{"compound": "Si3GeSn2", "space_group": "No. 156", "system": "neutral Ge vacancy defect, 24-atom supercell, referenced to the pure elements", "method": "DFT (LDA)", "remark": "doubtful: it includes the strain energy of another functional's geometry", "formation energy E_f [eV]": 2.03}
{"compound": "3R-MoSSe", "space_group": "R3m", "system": "sheet, 1 layer", "method": "DFT (LDA)", "remark": "doubtful: it includes the strain energy of another functional's geometry", "formation energy from the elements [eV per atom]": -0.86}
{"compound": "SnS(010) slab", "space_group": "No. 62", "system": "6.0 Å slab", "method": "SevenNet-0 (machine-learned potential)", "specific surface energy [J m⁻²]": 0.34}
{"compound": "NiPtGeSi", "space_group": "No. 6", "method": "PET-OMat-S (machine-learned potential)", "formation energy from the elements [eV per atom]": -0.46}